DFT results

PBEsol run on InCr₃O₄Cl₄, sheet finished: m_h* (harmonic average over directions) = 0.814 mₑ, maximum local spin moment = 2.852 μB
revPBE run on ScGaAl2N4 in Pm, +4.5% biaxial strain in the (010) plane, other dimensions held (remark: doubtful) finished: m_h* (harmonic average over directions) = 1.391 mₑ
AM05 run on Cd₄SSe₂Te in No. 8, uniaxial strain ∥ [010]: -2% finished: m_h* (harmonic average over directions) = 0.160 mₑ
PBE run on CaPbSn₂O₆ in No. 123 (remark: doubtful) finished: m_h* (harmonic average over directions) = 1.761 mₑ
revTPSS run on Sr2HfZrO6 in Fm-3m (remark: doubtful) finished: m_h* (harmonic average over directions) = 1.216 mₑ
PBE run on HfTiZr₂O₈ in No. 121, uniaxial strain ∥ [001]: -0.75% finished: m_h* (harmonic average over directions) = 1.677 mₑ, ΔE vs. the undeformed cell = 0.574 meV atom⁻¹, uniaxial stress (tension positive) = -1.920 GPa
rVV10 run on ordered Ta₀.₅Nb₀.₅N in No. 44 finished: m_h* (harmonic average over directions) = 0.186 mₑ
r2SCAN run on cubic zirconium oxysulfide, under biaxial strain of +2.25% in the (001) plane finished: m_h* (harmonic average over directions) = 0.675 mₑ
rev-vdW-DF2 run on ScAlBN₃ in No. 63, in the GaAlBN₃ lattice (remark: doubtful) finished: m_h* (harmonic average over directions) = 0.980 mₑ
PBEsol run on Bi₂FeAlO₆ in No. 148 (remark: doubtful) finished: m_h* (harmonic average over directions) = 5.199 mₑ
LDA run on Cd₃Ga₂SnO₈ in No. 8, +2.4% equibiaxial strain in (001), other strain components zero (remark: doubtful) finished: m_h* (harmonic average over directions) = 1.558 mₑ
RPBE run on Sn2HfTiO6 in I4mm finished: m_h* (harmonic average over directions) = 0.481 mₑ
r2SCAN run on Zn₂HfSnO₆ in No. 146 (remark: doubtful) finished: m_h* (harmonic average over directions) = 3.585 mₑ
PBE run on geikielite (magnesium titanate) in No. 148, under biaxial strain of +2% in the (0001) plane (remark: doubtful) finished: m_h* (harmonic average over directions) = 2.101 mₑ
PBEsol run on PbCdSSe in No. 156, uniaxial strain ∥ [11-20]: +0.5% finished: m_h* (harmonic average over directions) = 0.475 mₑ, ΔE vs. the undeformed cell = 0.112 meV atom⁻¹, uniaxial stress (tension positive) = 0.281 GPa
LDA run on 10H-zinc sulfide in No. 186, uniaxial strain ∥ [11-20]: -0.5% finished: m_h* (harmonic average over directions) = 0.361 mₑ; vs expt.: unstrained ZnS (phase not stated): hole mass = 0.59 m_e
PBEsol run on rubidium hexachlorostannate in No. 225, 1 GPa (remark: doubtful) finished: m_h* (harmonic average over directions) = 1.281 mₑ
PBE run on ordered Mg₀.₅Zn₀.₅O in No. 156 finished: m_h* (harmonic average over directions) = 0.857 mₑ
PBE run on IGZO in No. 160, under biaxial strain of -1.6% in the (0001) plane (remark: doubtful) finished: m_h* (harmonic average over directions) = 1.024 mₑ
r2SCAN run on K₅NaS₃ in No. 189 (remark: doubtful) finished: m_h* (harmonic average over directions) = 1.022 mₑ
r²SCAN+D4 run on silver dithionate in No. 11 finished: m_h* (harmonic average over directions) = 2.380 mₑ
PBE+D3 run on Li₂MgSi₂O₆ in No. 148, 6 GPa finished: m_h* (harmonic average over directions) = 2.237 mₑ
LDA run on Sn4S5Se3 in R3m finished: m_h* (harmonic average over directions) = 0.882 mₑ
r2SCAN run on KLaSn2O6 in Amm2 (remark: doubtful) finished: m_h* (harmonic average over directions) = 2.012 mₑ